H in Hf-doped W (100 ppm Hf, 315 °C) by PBE with harmonic solubility and trapping → decimal logarithm of the effective Sieverts solubility in mol·m⁻³·Pa^(−1/2) -8.85